Calculated properties

| Crystal | Space group | Case | Functional | Remark | Net spin moment of the cell [μB] | Largest spin moment on one atom [μB] |
|---|---|---|---|---|---|---|
| trigonal MgTiF<sub>6</sub> (magnesium hexafluorotitanate) | P-31c, trigonal | Bi substitutional on Ti (Bi<sub>Ti</sub>), on 1 of 6 sublattice sites | PBEsol | - | 1 | 0.243 |
| stishovite (silica) | - | Re substitutional on Si (Re<sub>Si</sub>), on 1 of 16 sublattice sites | EV93 | - | 0.995 | 0.814 |
| tetragonal Ag<sub>5</sub>InF<sub>8</sub> | I-4, tetragonal | neutral Ag vacancy (V<sub>Ag</sub>) (11-fold site), calculated in a cell of 28 atoms | r2SCAN+D3(BJ)-ATM | - | 1 | 0.462 |
| orthorhombic Sr<sub>3</sub>VN<sub>3</sub> | Cmcm, orthorhombic | neutral Sr vacancy (Vac<sub>Sr</sub>) (site 1 of 2), calculated in a cell of 28 atoms | PBEsol | - | 2 | 0.292 |
| tetragonal Mg<sub>2</sub>ZrTiO<sub>6</sub> | P4mm, tetragonal | In substitutional on Ti (In<sub>Ti</sub>), on 1 of 4 sublattice sites | PBEsol | doubtful: the moment doesn't fit the electron count, so bands are partly filled on this k-mesh | 0.777 | 0.489 |
| tetragonal Cu<sub>2</sub>MnGaSe<sub>4</sub> | I-42m, tetragonal | neutral Mn vacancy (V<sub>Mn</sub>), calculated in a cell of 32 atoms | HSE06 | - | 9 | 4.317 |
| orthorhombic Li<sub>5</sub>CrCl<sub>8</sub> | Cmmm, orthorhombic | neutral Cl vacancy (V<sub>Cl</sub>) (next to 5 Li), calculated in a cell of 28 atoms | PBEsol | - | 7 | 3.057 |
| triclinic TaV<sub>2</sub>MoO<sub>6</sub> | P1, triclinic | F substitutional on O (F<sub>O</sub>) (site 2 of 2), on 1 of 18 sublattice sites | r2SCAN+D3(BJ)-ATM | doubtful | 8 | 2.110 |